Computed values

A defect pair of Cu replacing Ga and Te replacing As in zinc blende GaAs (F$\bar{4}$3m, no. 216) (charge -1, atom: Cu with 3 As at 2.34 Å and 1 Te at 2.56 Å, part of the defect) was studied in PBEsol ΔSCF on r2SCAN geometries (remark: such values missed their lab check, which had only other elements; one k-point can split like atoms by about 0.3 eV), where its ΔE$_B$(Cu 2p) relative to Cu_Ga (q = -2) equals 0.35 eV.